First-principles data

PET-OMat-S (machine-learned potential) predicts that ZrAgSi2 (P4/nmm, tetragonal) (+3.6% shear strain between [110] and [001]) has an energy relative to the unstrained structure of 5.096 meV/atom and a shear stress τ of 2.629 GPa.